DFT results

Task: estimate the r²SCAN result for Ba4IrAg3 (space group Pm).
Answer: nearest neighbours (Ag–Ag) 2.84 Å, nearest neighbours (Ir–Ag) 2.94 Å, nearest neighbours (Ba–Ir) 3.25 Å and nearest neighbours (Ba–Ag) 3.27 Å